Calculated properties

| formula | space group | functional | result |
|---|---|---|---|
| FeB-type ZrSi | - | r2SCAN | zirconium phonon band centre 183 1/cm; silicon phonon band centre 322 1/cm |
| CsAlBP2O8(OH) | P21/c | r2SCAN | cesium phonon band centre 67 1/cm; aluminum phonon band centre 412 1/cm; hydrogen phonon band centre 1683 1/cm; boron phonon band centre 848 1/cm; phosphorus phonon band centre 664 1/cm; oxygen phonon band centre 551 1/cm |
| Tl3BO3 | No. 176 | r2SCAN | thallium phonon band centre 60 1/cm; boron phonon band centre 852 1/cm; oxygen phonon band centre 407 1/cm |
| hexagonal LaCl3 | - | r2SCAN+rVV10 | lanthanum phonon band centre 112 1/cm; chlorine phonon band centre 175 1/cm |
| Fe3ZnC | No. 166 | r2SCAN | iron phonon band centre 216 1/cm; zinc phonon band centre 148 1/cm; carbon phonon band centre 657 1/cm |
| CuIrF6 | No. 2 | r2SCAN | DOS-weighted average phonon frequency ω_av 295 1/cm; Debye temperature from the mean phonon frequency 567 K; widest phononic band gap 75 1/cm; energy of zero-point lattice vibrations 54.9 meV/atom; specific heat at constant volume at 298 K 0.444 J/g·K |
| HfZrO4 | No. 14 | r2SCAN | hafnium phonon band centre 153 1/cm; zirconium phonon band centre 217 1/cm; oxygen phonon band centre 433 1/cm |
| Fe10O11 | P-1 | r2SCAN+U | iron phonon band centre 205 1/cm; oxygen phonon band centre 387 1/cm |
| Sc4TiN4 | No. 87 | r2SCAN | scandium phonon band centre 282 1/cm; titanium phonon band centre 241 1/cm; nitrogen phonon band centre 471 1/cm |
| Ba2Nb2O7 | No. 12 | r2SCAN | barium phonon band centre 99 1/cm; niobium phonon band centre 271 1/cm; oxygen phonon band centre 390 1/cm |
| CaVF5 | No. 15 | r2SCAN+U | calcium phonon band centre 228 1/cm; vanadium phonon band centre 332 1/cm; fluorine phonon band centre 283 1/cm |
| MgSb2Te4 | No. 166 | r2SCAN+rVV10 | magnesium phonon band centre 178 1/cm; antimony phonon band centre 92 1/cm; tellurium phonon band centre 89 1/cm |
| HfPd5Si | No. 123 | r2SCAN | hafnium phonon band centre 114 1/cm; palladium phonon band centre 153 1/cm; silicon phonon band centre 307 1/cm |
| PbZrO3 | No. 8 | r2SCAN | lead phonon band centre 69 1/cm; zirconium phonon band centre 223 1/cm; oxygen phonon band centre 362 1/cm |
| Sc4N2Se3 | No. 12 | r2SCAN | scandium phonon band centre 239 1/cm; nitrogen phonon band centre 485 1/cm; selenium phonon band centre 143 1/cm |
| TiFeAs | No. 189 | r2SCAN | titanium phonon band centre 222 1/cm; iron phonon band centre 201 1/cm; arsenic phonon band centre 209 1/cm |
| lacunar spinel GaV4S8 | No. 216 | r2SCAN | gallium phonon band centre 188 1/cm; vanadium phonon band centre 235 1/cm; sulfur phonon band centre 272 1/cm |
| Nb4SiSe8 | No. 160 | r2SCAN | niobium phonon band centre 192 1/cm; silicon phonon band centre 318 1/cm; selenium phonon band centre 163 1/cm |
| SiO2 | No. 9 | r2SCAN | silicon phonon band centre 614 1/cm; oxygen phonon band centre 540 1/cm |
| Th6Mg23 | No. 225 | r2SCAN | thorium phonon band centre 64 1/cm; magnesium phonon band centre 196 1/cm |
| Ag3MnF7 | No. 8 | r2SCAN+U | DOS-weighted average phonon frequency ω_av 211 1/cm; Debye temperature from the mean phonon frequency 404 K; widest phononic band gap 68 1/cm; energy of zero-point lattice vibrations 39.2 meV/atom; specific heat at constant volume at 298 K 0.480 J/g·K |
| C4H16B2N2 | No. 2 | r2SCAN+rVV10 | carbon phonon band centre 752 1/cm; hydrogen phonon band centre 1599 1/cm; boron phonon band centre 724 1/cm; nitrogen phonon band centre 792 1/cm |
| MnGa4O8 | C2/m | r2SCAN+U | manganese phonon band centre 342 1/cm; gallium phonon band centre 246 1/cm; oxygen phonon band centre 491 1/cm |
| SrCuBi | No. 194 | r2SCAN+rVV10 | strontium phonon band centre 102 1/cm; copper phonon band centre 119 1/cm; bismuth phonon band centre 83 1/cm |
| BaZr3O4F6 | Fm-3m | r2SCAN | barium phonon band centre 110 1/cm; zirconium phonon band centre 238 1/cm; oxygen phonon band centre 483 1/cm; fluorine phonon band centre 287 1/cm |
| Ag2SO3 | No. 14 | r2SCAN | silver phonon band centre 86 1/cm; sulfur phonon band centre 516 1/cm; oxygen phonon band centre 439 1/cm |
| Ti2AlC MAX phase | P63/mmc | r2SCAN | titanium phonon band centre 288 1/cm; aluminum phonon band centre 225 1/cm; carbon phonon band centre 609 1/cm |
| MgGa2SnN4 | I-42m | r2SCAN | magnesium phonon band centre 352 1/cm; gallium phonon band centre 229 1/cm; tin phonon band centre 194 1/cm; nitrogen phonon band centre 559 1/cm |
| HfMnSi | No. 62 | r2SCAN | hafnium phonon band centre 126 1/cm; manganese phonon band centre 217 1/cm; silicon phonon band centre 336 1/cm |
| Ca4MgTe5 | No. 166 | r2SCAN+rVV10 | calcium phonon band centre 163 1/cm; magnesium phonon band centre 160 1/cm; tellurium phonon band centre 92 1/cm |
| AlGeSe3 | No. 162 | r2SCAN+rVV10 | aluminum phonon band centre 243 1/cm; germanium phonon band centre 213 1/cm; selenium phonon band centre 148 1/cm |
| Li2ZrTeO6 | R3 | r2SCAN | lithium phonon band centre 355 1/cm; zirconium phonon band centre 223 1/cm; tellurium phonon band centre 264 1/cm; oxygen phonon band centre 448 1/cm |